ZrCoBi (110) [F-43m], 8.8 Å film; r2SCAN; surface energy: 1.57 J/m2
CdHgS2 [R3m], As atom occupying a S lattice site (next to 3 Cd and 1 Hg), 1 in 14; HSE06; calculated widest gap near the Fermi level: 0.563 eV; calculated gap between filled and empty levels: 0.239 eV; net spin moment of the cell: 1 μB; largest spin moment on one atom: 0.174 μB
EuPbTe2 [R-3m], neutral Pb-on-Eu antisite, 28-atom cell; HSE06; net spin moment of the cell: 42 μB; largest spin moment on one atom: 6.729 μB
TiCoGe2Si2 [R3m]; MS2; density of states within about 0.4 eV of the Fermi level: 0.353 states/eV per atom
ScTaAl2 [Pmn21]; PBE; formation energy: -0.19 eV/atom
InGaN2 (010) [Pmc21], 5.8 Å film; PBEsol; mean distance to the nearest neighbour: 1.953 Å; distance between the film's outermost nuclei: 3.759 Å; shortest distance between two atoms: 1.913 Å
Ag2AlGaAs2I2 (100) [C2], 6.1 Å film; PBEsol+D3 (remark: doubtful: it includes the strain energy of another functional's geometry); surface energy: 0.50 J/m2
HfSnS3Se [P3m1], Br atom occupying a S lattice site (site 2 of 3), 1 in 12; PBE+D3(BJ) (remark: doubtful); net spin moment of the cell: 0.331 μB; largest spin moment on one atom: 0.048 μB